- TiCu₂TlF₉ (space group Cmm2): r2SCAN meta-GGA net moment 0.0 μB/atom
- SmRu (space group Pm-3m): DFT (PBE) (remark: 4f moments left out) net moment 0.0 μB/atom
- TiCs₂SiS₆ (space group P1̄): r2SCAN+rVV10 net moment 0.0 μB/atom
- K3YCr2O6 (space group C2/m): r2SCAN+U (remark: the magnetic order is undecided) net moment 0.5 μB/atom
- AlScMg₂S₅ (space group P3̄m1): r2SCAN meta-GGA net moment 0.0 μB/atom
- AgHoSe₂ (space group R3̄m): r2SCAN meta-GGA (remark: 4f moments left out) net moment 0.0 μB/atom
- Be₂CuNi (space group Fm3̄m): DFT (PBE) net moment 0.0 μB/atom
- Ni₉Fe₃Zr₂P₇ (space group P6̄): DFT (PBEsol) net moment 0.0 μB/atom